Computed values

ωB97M-V//ωB97X-D3(BJ) predicts that gaseous CaBr (name: calcium monobromide) has a Ca 4s contribution to the hole orbital after ionisation without geometry relaxation of 84 %, a hole-orbital weight outside the occupied free-atom shells (vertical ionization) of 10 % and a root-mean-square orbital radius r_rms of the electron removed by vertical ionization of 2.2 Å.